- tetragonal Y3PSb2 (space group I4/mmm), (100)-oriented surface, 8.4 Å slab: r²SCAN+SOC work function 3.76 eV